First-principles data

compound; space group; system; functional; remark; result
SrLaAgSn; F-43m; -; WC; -; V/N 29.0 Å³ per atom
cubic lithium cobalt nickel germanide LiCoNiGe; #216; -; WC; -; DOS near E_F (about ±0.4 eV) 0.544 states/eV per atom
trigonal ordered In2.5Al0.5N2As; #156; -; DFT (PBEsol); without LO-TO splitting; highest optical phonon frequency at Γ 680 1/cm
YCoP2; I-4m2; -; PET-OMat-S (machine-learned potential); -; "elastic tensor component C44 91.77 GPa; ν_H 0.247; polycrystalline longitudinal sound velocity 6.531 km/s; S-wave velocity of the polycrystalline material 3.786 km/s; θ_D from the mean sound velocity 491.3 K"
rhombohedral BrCl3I2Pb3; #146; -; rVV10; -; V/N 35.4 Å³ per atom
rhombohedral Al6As4GaN3; #160; -; r2SCAN+SOC; -; heat of formation -0.53 eV per atom
trigonal BaP2S8Ti; #147; +4.5% biaxial strain in the (0001) plane; DFT (PBEsol); without LO-TO splitting; highest optical phonon frequency at Γ 595 1/cm
tetragonal Zr2AgCd intermetallic; #123; -; rev-vdW-DF2; -; lowest zone-centre optic mode frequency (negative when imaginary) 90.69 1/cm
trigonal strontium calcium phosphide SrCa2P2; #164; -; DFT (PBEsol); -; "hole effective mass (harmonic mean over directions) 0.679 mₑ; Voigt–Reuss–Hill shear modulus 23.86 GPa; modulus of elasticity (Hill average) 60.55 GPa; elastic tensor component C11 79.87 GPa; elastic tensor component C12 36.23 GPa"
cubic AlTaO4 (aluminium tantalate); #216; on the lattice of AlVO4; PET-OMAD-S (machine-learned potential); without LO-TO splitting; highest optical phonon frequency at Γ 1246 1/cm
rhombohedral ordered PbS0.8Se0.2; #160; on the lattice of Hg5S4Se; DFT (PBEsol); doubtful: the gap is so narrow that the bands may be crossed or inverted; computed smallest valence-to-conduction band gap at the same k-point 0.416 eV
orthorhombic BrCCuO; #31; -; HSE06+D3; without LO-TO splitting; highest optical phonon frequency at Γ 2216 1/cm
tetragonal Mg6NiPtPd4 intermetallic; #139; -0.8% uniaxial strain along [001]; MACE-MPA-0 (machine-learned potential); "doubtful: it relaxed to a cell whose proportions differ from the given one's by over 8%; without LO-TO splitting"; highest optical phonon frequency at Γ 286 1/cm
rhombohedral ordered Sc0.5Al0.5N; #166; at 16 GPa; DFT-LDA; -; computed bandgap energy 0.49 eV
tetragonal tantalum hafnium vanadium carbide Ta3HfV2C6; #99; -; HSE06 hybrid DFT; -; computed bandgap energy 0.00 eV
cubic SrLu2O4 (strontium lutetium oxide); #227; on the lattice of CaLu2O4; r2SCAN meta-GGA; -; computed bandgap energy 3.92 eV
trigonal cesium scandium manganese chloride CsScMnCl6; #149; -; PBEsol+DMFT; -; "long-time d-shell moment in the paramagnet (maximum over sites) 4.875 Bohr magnetons; maximum equal-time d-shell moment 4.887 Bohr magnetons"
orthorhombic Al4As3N; #38; +3% biaxial strain in the (010) plane; DFT (PBEsol); doubtful: the average over energy may be far from the value at the Fermi level itself, and can even change the other way; DOS near E_F (about ±0.2 eV) 0.150 states/eV per atom
orthorhombic LuN2OTa; #26; -; HSE06 hybrid DFT; -; computed smallest valence-to-conduction band gap at the same k-point 3.119 eV
tetragonal HK2RbTe; #123; -; HSE06 hybrid DFT; -; computed bandgap energy 3.54 eV
monoclinic strontium lead bromide SrPbBr4; #10; -; r2SCAN+rVV10; -; frequency of the highest optical mode at Γ in the computed cell 162.2 1/cm
orthorhombic TiTaWMo intermetallic; #35; -; PET-OMat-S (machine-learned potential); -; lowest zone-centre optic mode frequency (negative when imaginary) 76.35 1/cm
Ta4Au; Fmmm; -2% biaxial strain in the (010) plane; PET-OMAD-S (machine-learned potential); -; V/N 17.2 Å³ per atom
Eu4O4SeS; C2/m; -; DFT (PBEsol); -; "DOS near E_F (about ±0.4 eV) 2.060 states/eV per atom; spin polarisation in the vicinity of the Fermi level 99.01 %; Voigt–Reuss–Hill shear modulus 49.18 GPa; modulus of elasticity (Hill average) 126.3 GPa; frequency of the highest optical mode at Γ in the computed cell 443.5 1/cm; largest atomic spin magnetic moment 6.116 Bohr magnetons"
monoclinic Be2BiGe2Sb3; #5; -; r2SCAN meta-GGA; -; V/N 26.0 Å³ per atom
trigonal francium rubidium silver telluride FrRbAg2Te2; #164; +3.38% shear strain between [11-20] and [1-100]; HSE06 hybrid DFT; without LO-TO splitting; highest optical phonon frequency at Γ 129 1/cm
monoclinic MnFe2Pt3 intermetallic; #10; on the lattice of MnFe2Ni3; optB88-vdW; doubtful; "DOS near E_F (about ±0.2 eV) 1.215 states/eV per atom; spin polarisation in the vicinity of the Fermi level 3.36 %; largest atomic spin magnetic moment 1.311 Bohr magnetons"
trigonal lanthanum yttrium sulfide La3YS6; #156; -; HSE06 hybrid DFT; without LO-TO splitting; highest optical phonon frequency at Γ 296 1/cm
monoclinic LaSbSeY; #10; -; HISS; -; V/N 29.2 Å³ per atom
tetragonal ordered Rb2S0.5Se0.5; #123; +1% biaxial strain in the (001) plane, other dimensions held; vdW-DF-cx; -; "strain energy per atom 1.092 meV atom⁻¹; mean biaxial stress (tension positive) 0.421 GPa"
Ag2SiSe3; P21/c; -2.4% uniaxial strain along [010]; PET-OMat-S (machine-learned potential); without LO-TO splitting; highest optical phonon frequency at Γ 441 1/cm
tetragonal SrMgTaPt2 intermetallic; #119; -; r2SCAN meta-GGA; -; computed bandgap energy 0.00 eV